Simulation summary

Formula; Space group; Method; Remark; Result
(011) weberite-type TaY3O7 surface; C222_1; r2SCAN meta-GGA; -; IP 6.43 eV
NaNdSe2; R-3m; DD-RSH-CAM; 4f levels left out; calculated band gap 2.99 eV
trigonal InMgLiF6; P321; HSE06 hybrid DFT; -; calculated lowest direct bandgap 7.67 eV
cubic Al12Ba8LiAsO24; P-43m; r2SCANh; -; "calculated lowest direct bandgap 1.58 eV; volumetric mass density 3.52 g/cm^3; ΔE vs. competing phases 17 meV per atom"
triclinic Sn16NbY7; P-1; r2SCAN meta-GGA; -; bulk modulus B 66 GPa
tetragonal Bi31GdO16Se32; P4mm; r2SCAN+rVV10; -; atomic volume 23.8 Å3/atom
trigonal Co4Zr6NaAs7; P3m1; r2SCAN meta-GGA; -; "volumetric mass density 6.57 g/cm^3; ΔE vs. competing phases 23 meV per atom; energy of cohesion 5.05 eV per atom; density of states at the Fermi energy 0.17 per eV per atom"
orthorhombic GaZn3NaSe5; P2_12_12_1; r2SCAN+rVV10; -; atomic volume 22.6 Å3/atom